{"formula": "a-InGaZnO4 (low density, 5.24 g/cc)", "case": "O atom (bonded to 4 In; 3.50 Å from the defect) at interstitial H (charge +1; as a hydroxyl; nearest metals Ga at 2.4 Å, In at 2.6 Å, Zn at 3.2 Å, Zn at 3.4 Å and Ga at 3.8 Å)", "xc": "HSE06 on r²SCAN geometries", "remark": "such values missed their lab check; a learned potential made the glass; the structure isn't a minimum in HSE06", "¹⁷O quadrupolar coupling constant C_Q [MHz]": 1.46}